## BaSr2NiS3O [C2/c]
DFT-PBEsol results
remark: doubtful: the cell and its end members may not have kept one structure
ΔH<sub>mix</sub> relative to BaSr<sub>2</sub>NiO<sub>4</sub> (C2/c) and BaSr<sub>2</sub>NiS<sub>4</sub> (C2/c): 115.3 meV atom⁻¹

## tetragonal NaCu<sub>2</sub>VSe<sub>4</sub> [P-42m]
HISS+SOC results
remark: doubtful
electron band mass: 1.54 m0

## tetragonal W<sub>5</sub>GeSi<sub>4</sub> [P4/mmm]
DFT-PBEsol results
remark: doubtful
DOS within ~0.2 eV of E<sub>F</sub>: 0.901 states/eV per atom

## tetragonal cesium tellurate (Cs<sub>2</sub>TeO<sub>4</sub>) [I4/mmm]
TASK results
electron band mass: 0.77 m0

## Si3C [P-3m1]
DFT-HSE06 results
lowest zone-center optical phonon frequency (negative if imaginary): 89.23 cm^-1

## FrKCl2 [R-3m]
DFT-PBEsol results
calculated direct band gap: 4.508 eV

## orthorhombic SrPbSb<sub>2</sub>O<sub>4</sub>Cl<sub>2</sub> [Amm2]
DFT (LDA) results
electron band mass: 0.58 m0

## monoclinic MgZnCd<sub>2</sub>Se<sub>4</sub> [Cm]
DFT-PBEsol results
hole effective mass m<sub>h</sub>* harmonically averaged over directions: 0.253 m0
shear modulus (VRH average): 17.58 GPa
VRH Young's modulus: 47.51 GPa
ω<sub>max</sub>(Γ) of the simulation cell: 287.4 cm^-1
Hill-averaged Poisson ratio: 0.351
longitudinal sound velocity v<sub>l</sub> (polycrystalline): 3.909 km s⁻¹

## vacancy-ordered double perovskite cesium zirconium bromide [Fm-3m]
DFT (LDA) results
remark: doubtful
electron band mass: 1.68 m0

## triclinic In<sub>5</sub>SnSb<sub>3</sub>Te [P1], -1.2% [010] uniaxial strain
HSEsol results
calculated energy band gap: 0.15 eV

## trigonal MnTaGaC [P-3m1]
MACE-MPA-0 (machine-learned potential) results
formation energy from the elements: -0.34 eV/atom

## orthorhombic RbKCl<sub>2</sub>F<sub>2</sub> [Cmcm]
WC results
electron band mass: 1.54 m0